compound  case  functional  remark  Cl-Si bond distance [Å]  height above the topmost non-hydrogen atom of the adsorbate-free surface [Å]
β-Si3N4(0001) with 6.0 OH and 6.0 NH per nm²  Cl atom (bonded to Si; one of 5 alike) of intact adsorbed Si2Cl6, coverage 0.67 per nm²  r2SCAN+rVV10  the surface is metastable, as it has a lower form; partly dissociated, with a bond stretched by over 18%; a bond of the surface opens  2.04  3.2